Calculated properties

crystal	space group	functional	result	observed
Na4Sn3F10	No. 15	r²SCAN	energy of formation -2.70 eV/atom	-
Ca2CoRu3B4	No. 115	r²SCAN	permittivity at 633 nm (ε1) 5.1; permittivity at 633 nm (ε2) 10	-
BeFeF5	No. 62	r²SCAN+U	nearest neighbours (Be–F) 1.55 Å; nearest neighbours (Fe–F) 1.92 Å	-
Ba8Mg2Ag	No. 12	r²SCAN	elastic constant (C44) 6.8 GPa; elastic constant (C55) 5.0 GPa; elastic constant (C66) 9.2 GPa; elastic constant (C15) -1.8 GPa; elastic constant (C25) 0.5 GPa; elastic constant (C35) -1.5 GPa	-
CaC2-type lutetium dicarbide	No. 139	r²SCAN	energy of formation -0.31 eV/atom	formation enthalpy -117 kJ/mol, or -0.404 eV/atom (298 K)
C10H10CuN6O6	P-1	r²SCAN+rVV10	bulk modulus 20 GPa	-
V5MoRu2	No. 139	r²SCAN	interband ε2 (3 eV) 32; interband ε2 (5 eV) 13	-
Ti2AuZn	No. 123	r²SCAN	largest spin moment within a sphere 0.78 μB	-
Mg2Au3Ga2	No. 12	r²SCAN	unscreened plasma energy of free electrons 5.78 eV; least unscreened plasma energy over polarisations 3.62 eV; lowest plasmon 11.50 eV; plasmonic quality −ε1/ε2 at 633 nm 0.15; sunlight absorbed by an opaque piece 33 %; daylight through a 10 nm film 20 %	-
Am2AlH7	No. 15	HSE06	theoretical least direct gap 0.85 eV	-
beta-thallium mononitrate	-	r²SCAN	distance to the next valence band 0.00 eV	-
CsHg(SO4)2	No. 147	r²SCAN	net spin moment (with spin-orbit coupling) 0.98 μB per formula unit	-